Simulation summary

When Sn substituting for Si in Cd2Si2P3As (C2) (8.33% Sn) is calculated with OFR2, the calculated maximum gap around the Fermi energy is 1.384 eV and the calculated gap between the highest occupied and lowest unoccupied levels is 1.384 eV. We ran r²SCAN+SOC on the (110) surface of Ti4TaAl5 (P2/m) (7.7 Å film) and found that its density of states N(E) averaged over approximately EF ± 0.2 eV is 0.848 states/eV per atom. We ran optB86b-vdW on the O_i^× defect in Ca4La2As3O2 (I4/mmm, No. 139) (44-atom supercell, referenced to the pure elements) (remark: doubtful: it includes the strain energy of another functional's geometry) and found that its formation energy E_f is -5.31 eV. We ran PET-OMat-S (machine-learned potential) on the V_Zr^× defect (3-fold site) in Zr3InN2 (P63/mmc, No. 194) (36-atom supercell, referenced to the pure elements) and found that its formation energy E_f is 2.43 eV. We ran r2SCAN on Ga2V2O7 (C2/m, No. 12) and found that its hole effective mass (harmonic mean over directions) is 1.320 m_e and its maximum local spin moment is 0.824 Bohr magnetons. We ran SevenNet-0 (machine-learned potential) on the Si_Ge defect (next to 5 Ge, 2 Mo and 3 Ti) in TiMo2Ge6 (C222, No. 21) (1 of 24 replaced) and found that its substitution energy E_sub is -0.39 eV. We ran HSE06 on a Nb6PtGa(100) slab (I4/mmm, No. 139) (4.8 Å thick film) and found that its density of states N(E) averaged over approximately EF ± 0.2 eV is 0.717 states/eV per atom. We ran HISS on an ordered InAs0.5Sb0.5(100) slab (P4/nmm, No. 129) (5.7 Å thick film) and found that its work function Φ is 4.55 eV.